Computed values

crystal & space group & theory & remark & formation energy referenced to the R-3m phases of GaS and InS [meV/atom] \\
\hline
ordered In$_{0.5}$Ga$_{0.5}$S & C2/m & LDA & doubtful: it includes the strain energy of another functional's geometry & 10.94 \\